Simulation summary

At the AM05 level, monoclinic Sc₂SnGeO₇ (space group Cm) shows a calculated band gap of 3.7 eV.

According to PBEsol, tetragonal B₄P₂AsSb (space group P4̄m2) has a mean electron effective mass of 0.30 m_e.

At the r2SCAN+SOC level, C54 RuAl₂ (under biaxial strain of +1% in the (100) plane) shows an energy relative to the unstrained cell of 3.457 meV/atom and a mean in-plane stress, positive in tension of 3.951 GPa.

At the HSE06 level, tetragonal ordered Mg₀.₄Zn₀.₆O (space group I4̄m2) (at 1.5 GPa) shows a calculated smallest direct gap of 3.154 eV. As measured, Mg0.4Zn0.6O (alloy, wurtzite, P63mc) has an optical gap of 4.35 eV (film, 298 K, direct-gap plot, excitonic edge, barrier layer, optical transmittance).

At the r2SCAN-L level, L21 YPd₂In shows a volume of 20 Å³/atom.

According to r2SCAN+D3(BJ)-ATM, rhombohedral CsOsF₆ (cesium hexafluoroosmate(V)) (space group R3̄) (+1.5% [11̄00] uniaxial strain) has a volume of 18 Å³/atom.

According to MACE-MPA-0 (machine-learned potential), monoclinic CdHg₃ZnSTe₄ (space group Cm) has a volume of 33 Å³/atom.

At the HSE06 level, tetragonal ordered Ti₀.₂₅Hf₀.₂₅Zr₀.₅ (space group P4/mmm) shows a calculated band gap of 0.0 eV.

According to r²SCAN, orthorhombic ScSeF (space group Cmcm) has a transverse speed of sound in a polycrystal of 2.900 km/s and an elastic Debye temperature of 365.2 K.

At the LDA+SOC level, monoclinic Ti₂SSeTe₂ (space group Pm) shows a density of states within about 0.2 eV of the Fermi level of 0.445 states/eV per atom.

At the PET-OMAD-S (machine-learned potential) level, orthorhombic Nb (niobium metal) (space group Fddd) (+1.5% equibiaxial strain in (010), other strain components zero) shows a lowest optical phonon at the zone centre (negative if imaginary) of 32.63 cm⁻¹.

At the B1WC level, tetragonal AgGaTe₂ (silver gallium telluride) (space group I4̄2d) shows a calculated band gap of 1.2 eV. As measured, it has a band gap of 1.32 eV (chalcopyrite, 300 K).

According to PBEsol, orthorhombic Be₂Cd₃SSe₄ (space group Imm2) (remark: without LO-TO splitting) has a highest zone-center phonon frequency of 505 cm-1.

At the HSE06 level, cubic Al₄N₃P (space group P4̄3m) shows a calculated band gap of 0.6 eV.

At the PBEsol+DMFT level, Ni9GaGe2 (space group P-3m1) shows a calculated band gap of 0.0 eV.

At the rVV10 level, rhombohedral InGa₂AlAs₄ (space group R3m) shows a formation energy of -0.3 eV/atom.